DFT results

compound  space group  method  min. direct gap minus Eg (optimally tuned hybrid DFT) [eV]
Na₂Mo₂O₇  C2/m  an optimally tuned hybrid (PBE-based, with a spin-orbit correction)  0.17
LuAlO3  Pnma  an optimally tuned hybrid (PBE-based, with a spin-orbit correction)  0.00
Ir₂Si₃S₃  R-3  an optimally tuned hybrid (PBE-based, with a spin-orbit correction)  0.32
SnOF₂  Pnma  an optimally tuned hybrid (PBE-based, with a spin-orbit correction)  0.00
K₂VSbSe₂S₃  Pnma  an optimally tuned hybrid (PBE-based, with a spin-orbit correction)  0.00
Pb₂Ti₃O₈  C2/m  an optimally tuned hybrid (PBE-based, with a spin-orbit correction)  0.23
Y₂Hf₂O₇ pyrochlore  -  an optimally tuned hybrid (PBE-based, with a spin-orbit correction)  0.00
YAlO₃ perovskite  -  an optimally tuned hybrid (PBE-based, with a spin-orbit correction)  0.00